orthorhombic W4Si3Ge5 (Imm2) | BEEF-vdW | volume per atom: 15 A^3/atom
RbCdYBr6 (P312) | r2SCAN+D3(BJ)-ATM (remark: doubtful) | hole effective mass (harmonic mean over directions): 3.236 m_e
orthorhombic Hg3BeSeTe3 (Pmm2) | DFT-r2SCAN | E_form: -0.3 eV/atom
tetragonal intermetallic Ti2HfRh3 (P4/mmm) | DFT-r2SCAN | density of states N(E) averaged over approximately E_F ± 0.2 eV: 0.834 states/eV per atom | polarization-averaged intraband plasma energy: 3.798 eV | ħω_p,ab: 4.242 eV | intraband plasma energy for polarisation parallel to the c axis: 2.699 eV | mean ρ_0 × λ over crystal directions: 12.60 10⁻¹⁶ Ω m² | product of resistivity and electron mean free path in the ab plane: 10.51 10⁻¹⁶ Ω m²
cubic intermetallic Ir2CuAl (Fm-3m) | DFT-HSE06 | volume per atom: 13 A^3/atom
orthorhombic barium strontium iridium germanide BaSrIr4Ge4 (Cmmm) | MACE-MPA-0 (machine-learned potential) | volume per atom: 21 A^3/atom
tetragonal hafnium tantalum tungsten carbide HfTa2W3C6 (P4/mmm) | r2SCAN+D3(BJ)-ATM | E_form: -0.3 eV/atom
tetragonal intermetallic Ti2MoPt (P4/mmm) | DFT-PBEsol | volume per atom: 15 A^3/atom